Relaxed structures from a DFT study of Cd on Ga's site next to Si on Ga's site in GaP (F-43m)

They can include metastable forms, forms that only their symmetry keeps from distorting, and reference structures, such as a clean host or a free molecule. Many lattices were held, and may come from another functional. Learned potentials proposed many of the starting structures, and made any amorphous part.

A supercell with the defect (1 Cd, 106 Ga, 108 P and 1 Si atoms), relaxed in r2SCAN:
216
Lattice="0 0 16.3558 0 16.3559 0 -16.3559 0 0" pbc="T T T"
Ga -10.903 0 0.002
Ga -5.453 0.001 -0.001
Ga -0.001 0 -0.001
Ga -8.178 2.726 0.002
Ga -2.727 2.727 0
Ga -5.451 5.451 0.001
Ga 0.001 5.451 0
Ga -13.629 8.177 0
Ga -8.178 8.179 -0.001
Ga -2.726 8.177 0.001
Ga -10.905 10.905 0
Ga -5.451 10.904 -0.002
Ga 0.001 10.904 0.001
Ga -13.629 13.629 0.001
Ga -8.179 13.631 -0.001
Ga -2.726 13.629 -0.002
P -15 1.365 1.354
P -9.538 1.36 1.368
P -4.09 1.363 1.363
P -12.269 4.091 1.36
P -6.812 4.084 1.368
P -1.365 4.091 1.363
P -14.994 6.816 1.363
P -9.543 6.822 1.354
P -4.09 6.819 1.368
P -12.269 9.543 1.363
P -6.811 9.536 1.356
P -1.364 9.542 1.365
P -14.997 12.268 1.368
P -9.542 12.268 1.363
P -4.087 12.265 1.359
P -12.262 14.99 1.367
P -6.816 14.994 1.362
P -1.358 14.989 1.357
Ga -13.641 0.002 2.711
Ga -2.71 0.005 2.709
Ga -10.906 2.728 2.725
Ga -5.456 2.712 2.74
Ga 0.001 2.729 2.723
Ga -13.63 5.452 2.725
Ga -8.18 5.464 2.711
Ga -2.728 5.451 2.727
Ga -10.907 8.177 2.723
Ga -5.453 8.183 2.732
Ga 0 8.178 2.726
Ga -13.629 10.906 2.727
Ga -8.183 10.888 2.709
Ga -2.727 10.905 2.726
Ga -10.89 13.634 2.74
Ga -5.451 13.628 2.715
Ga -0.005 13.631 2.733
Ga -8.175 16.353 2.736
P -6.815 1.345 4.115
P -12.29 1.363 4.065
P -1.361 1.365 4.087
P -14.996 4.092 4.087
P -9.541 4.112 4.065
P -4.091 4.088 4.09
P -12.27 6.818 4.087
P -6.813 6.815 4.087
P -1.365 6.817 4.089
P -14.995 9.544 4.089
P -9.543 9.539 4.087
P -4.087 9.553 4.102
P -6.814 12.246 4.06
P -12.266 12.269 4.09
P -1.375 12.265 4.102
P -14.993 14.991 4.087
P -9.523 14.993 4.115
P -4.068 14.992 4.06
Ga -16.348 0.006 5.445
Ga -10.921 0.024 5.438
Ga -13.63 2.729 5.449
Ga -8.202 2.743 5.438
Ga -10.907 5.452 5.449
Ga -8.184 8.17 5.446
Ga -8.154 13.587 5.447
Ga -5.409 16.332 5.447
Ga -2.725 2.728 5.451
Ga -5.458 5.447 5.456
Ga 0 5.453 5.451
Ga -13.631 8.178 5.451
Ga -2.728 8.176 5.453
Ga -10.906 10.903 5.451
Ga -5.476 10.904 5.451
Ga 0.002 10.906 5.453
Ga -13.625 13.636 5.456
Ga -2.726 13.654 5.451
P -9.609 1.43 6.737
P -14.991 1.363 6.816
P -4.094 1.375 6.817
P -12.288 4.11 6.815
P -6.816 4.084 6.814
P -1.362 4.09 6.815
P -15.005 6.827 6.814
P -9.541 6.813 6.815
P -4.087 6.813 6.813
P -12.268 9.54 6.815
P -6.815 9.531 6.813
P -1.37 9.548 6.812
P -14.991 12.265 6.813
P -9.552 12.273 6.817
P -6.689 14.867 6.793
P -12.262 14.994 6.814
P -1.353 14.993 6.813
P -4.104 12.282 6.861
Ga -8.175 10.913 8.149
Si -5.432 13.61 8.148
Ga -2.734 16.353 8.149
Ga -13.622 0.001 8.178
Cd -8.178 0.001 8.188
Ga -10.914 2.736 8.155
Ga -0.006 2.718 8.176
Ga -5.437 2.754 8.204
Ga -8.179 5.444 8.178
Ga -13.643 5.465 8.177
Ga -2.711 5.465 8.18
Ga -10.896 8.184 8.176
Ga -5.452 8.167 8.178
Ga -0.006 8.184 8.18
Ga -13.642 10.89 8.18
Ga -2.713 10.891 8.205
Ga -16.345 13.63 8.178
Ga -10.932 13.615 8.203
P -1.38 1.347 9.54
P -12.261 1.363 9.54
P -14.998 4.085 9.54
P -9.541 4.082 9.54
P -4.063 4.116 9.544
P -12.263 6.82 9.54
P -6.815 6.812 9.542
P -1.355 6.822 9.544
P -14.999 9.533 9.544
P -4.086 9.529 9.543
P -9.524 9.558 9.54
P -12.294 12.241 9.544
P -6.767 12.318 9.489
P -1.351 12.264 9.543
P -4.14 14.945 9.489
P -14.99 14.993 9.542
P -6.742 1.449 9.61
P -9.627 14.921 9.61
Ga -5.469 0.022 10.911
Ga -13.626 2.721 10.899
Ga -8.159 2.746 10.922
Ga -2.727 2.727 10.905
Ga -16.353 5.449 10.905
Ga -10.899 5.448 10.899
Ga -5.449 5.453 10.908
Ga -13.627 8.176 10.905
Ga -8.176 8.178 10.901
Ga -2.719 8.171 10.912
Ga -16.349 10.897 10.912
Ga -10.905 10.905 10.905
Ga -5.429 10.912 10.894
Ga -13.631 13.627 10.908
Ga -8.2 13.647 10.911
Ga -2.733 13.607 10.894
Ga -10.924 16.337 10.922
Ga -0.001 16.354 10.901
P -4.067 1.347 12.273
P -14.996 1.362 12.266
P -9.542 1.364 12.259
P -12.266 4.088 12.265
P -6.813 4.113 12.29
P -1.362 4.088 12.268
P -14.991 6.813 12.268
P -9.54 6.818 12.266
P -4.087 6.817 12.271
P -12.266 9.54 12.268
P -1.362 9.54 12.271
P -6.813 9.557 12.251
P -9.525 12.245 12.273
P -14.995 12.265 12.271
P -4.09 12.268 12.274
P -12.291 14.991 12.29
P -6.817 14.995 12.266
P -1.379 14.991 12.251
Ga -8.185 0.006 13.627
Ga -2.717 0 13.64
Ga -10.9 2.722 13.626
Ga -5.451 2.721 13.623
Ga 0.001 2.726 13.629
Ga -13.627 5.45 13.628
Ga -8.176 5.465 13.643
Ga -2.725 5.45 13.631
Ga -16.353 8.175 13.632
Ga -10.904 8.177 13.629
Ga -5.449 8.187 13.623
Ga -13.628 10.903 13.631
Ga -8.178 10.895 13.64
Ga -2.722 10.9 13.635
Ga -10.899 13.629 13.623
Ga -5.458 13.636 13.633
Ga -0.009 13.627 13.623
Ga -13.643 16.354 13.643
P -12.268 1.363 14.994
P -6.815 1.363 14.991
P -1.359 1.364 14.997
P -14.993 4.09 14.992
P -9.541 4.09 14.994
P -4.089 4.086 14.991
P -12.268 6.815 14.992
P -6.81 6.827 14.996
P -1.363 6.815 14.994
P -14.992 9.541 14.994
P -9.542 9.537 14.997
P -4.088 9.542 14.993
P -12.264 12.267 14.991
P -6.814 12.266 14.994
P -1.364 12.266 14.993
P -15.005 14.988 14.996
P -9.541 14.993 14.991
P -4.088 14.992 14.994
Ga -13.629 2.727 16.354
Ga -10.905 5.451 16.354
